Simulation summary

Crystal & Space group & System & Theory & Mean NN distance [angstrom] & Shortest Cd–neighbor distance in the first coordination shell [angstrom] & Longest Cd–X distance (X = first-shell neighbor) [angstrom] \\
\hline
CdHgZn$_{6}$Te$_{8}$ (cadmium mercury zinc telluride) & No. 8 & +3% axial strain along [010] at fixed cross-section & r2SCAN meta-GGA & 2.687 & 2.798 & 2.839 \\